crystal & symmetry & case & method & remark & result \\
\hline
clean Ir(111) surface & - & Ga atom (in C2H6Ga; bonded to 2 C, and to 3 Ir of the surface) of the adsorbed product of the step GaMe3 → GaMe2* + Me*, surface coverage 0.98 nm⁻² & r2SCAN+rVV10 & the product may have lower forms & bond distance R(Ga–C) 1.99 Å; d_min(Ga_ads–Ir_surf) 2.65 Å; maximum Ga–Ir bond distance to the substrate 2.67 Å; height h above the top non-H atom of the adsorbate-free slab 2.2 Å \\
the gas-phase reaction AsH2Et → AsH3 + C2H4 & - & - & PBE0-D3(BJ) & not checked against measurements & enthalpy of activation at 298 K (one step) 256.4 kJ/mol; ΔS^‡ for one step at 298 K, 1 bar 3 J/(mol K) \\
Ru(0001) with a quarter monolayer of atomic oxygen adsorbed at hcp hollows in a (2×2) arrangement & - & surface Ru atom (bonded to 9 Ru, and to F of the adsorbate; 1.2 Å below the adsorbate-free surface's top heavy atom; one of 2 alike) beside reacted XeF2 (split into Xe (on Ru) and 2 × F (on Ru)), surface coverage 0.99 nm⁻² & RPBE ΔSCF on r2SCAN+rVV10 geometries & its lab check passed, but had no case like this; other products may be lower & Ru 3d5/2 binding energy (referenced to the Fermi level, calibrated to one measured line) 280.06 eV; XPS chemical shift of Ru 3d5/2 from the substrate component 0.06 eV \\
the reaction CH3NH2* → CH3* + NH2* on Rh(111) & - & - & r2SCAN+rVV10//rev-vdW-DF2 & the same calculation in rev-vdW-DF2 missed its lab check; the slab's lower magnetic state isn't used & reaction barrier measured from the adsorbed reactant 2.08 eV; ETS − E(gas-phase reactant) 0.58 eV \\
the gas-phase reaction Mo(NtBu)2(NMe2)2 + H2O → Mo(NtBu)2(NMe2)(OH) + HNMe2 & - & - & transition-state theory on r2SCAN-D4//PBE0-D3(BJ) & not checked against measurements; the barrier from the reactants' complex may be much higher & log10 k_eff (s⁻¹) per molecule at 100 Pa co-reactant pressure and 200 °C 0.7; log10 k_eff (s⁻¹) per molecule at 100 Pa co-reactant pressure and 300 °C 0.9; log10 k_eff (s⁻¹) per molecule at 100 Pa co-reactant pressure and 400 °C 1.0 \\
amorphous indium gallium zinc oxide with an atomic ratio of In:Ga:Zn = 2:1:3 & - & Zn atom (bonded to 4 O; 3.86 Å from the defect) at an O vacancy holding two H (charge 0; as two H on metals; the missing O was bonded to 1 In, 1 Ga and 2 Zn; nearest metals Ga at 1.9 Å, Zn at 2.1 Å, Zn at 2.1 Å, In at 2.4 Å and Zn at 3.3 Å) & LAK on r2SCAN geometries & such values missed their lab check; a learned potential made the glass & ⁶⁷Zn quadrupolar coupling constant C_Q 25.7 MHz \\
gaseous [YPh3]2 & - & - & PBE0-D3(BJ) & - & dipole moment μ 1.50 D; HOMO level -6.31 eV; calculated HOMO-LUMO energy gap 4.32 eV; E_ZPE 1414.1 kJ/mol; standard entropy S° at 298 K 936 J/(mol K); harmonic wavenumber of the strongest infrared band 717 cm-1 \\
ZnF₂ surface with (110) orientation & - & reaction Zn* + 2 F* + 2 Sn(acac)2(g) → Zn vacancy + Zn(acac)2(g) + 2 SnF(acac)(g) at a top Zn atom (originally bonded to 5 F), 1.65 nm^2 surface supercell & rev-vdW-DF2//r2SCAN+rVV10 & r2SCAN+rVV10 missed its lab check on which materials etch & overall ΔE per removed atom 1.78 eV \\
wurtzite Al₀.₆₇Sc₀.₃₃N doped with 8.33% Ga on the cation sites & - & (0001)-oriented film at +3% biaxial strain, single Al₂₈Sc₁₆Ga₄N₄₈ special quasirandom structure & DFT-r2SCAN & the same calculation in r2SCAN+rVV10 missed its lab check & high-frequency dielectric constant perpendicular to the c axis 5.13; ε∞ (E ∥ c) 5.43 \\
α-quartz SiO₂ & P3₂21 & B–vacancy complex (BSi–VO), charge +1, C1 symmetry, local vibrational mode: the 3rd highest of 4, in a phonon gap & PBEsol at r2SCAN's lattice & its lab check passed, but had no case like this & harmonic wavenumber ν̃ 910 cm-1 \\
O₂_i molecule in a-In-Ga-Zn-O at an In:Ga:Zn atomic ratio of 2:1:1 & - & charge -1, as a superoxide ion, with O bonded to Zn at 2.19 Å, In at 2.46 Å, and O bonded to Ga at 2.31 Å, In at 2.47 Å & DFT-r2SCAN & a learned potential made the glass & oxygen–oxygen bond length 1.321 Å; highest harmonic frequency from a partial Hessian of the defect atoms only 1176 cm-1; avg. Bader charge per atom of that O -0.41 e \\
corundum (Al₂O₃) & - & Li-on-Al substitution (LiAl), lowest-energy configuration for each charge state & DFT-HSE06 & not checked against measurements & V_rel (q = 0) 3.8 Å3; strain derivative of the formation energy in charge state 0 under tensile biaxial strain in the (001) plane -155 meV/%; strain derivative of the defect formation energy for uniaxial stress along [100] (tensile strain positive), charge state 0, minimum over defect orientations -87 meV/%; dE_f/dε for uniaxial stress ∥ [100] (ε > 0 in tension, q = 0, max. over orientations) -13 meV/% \\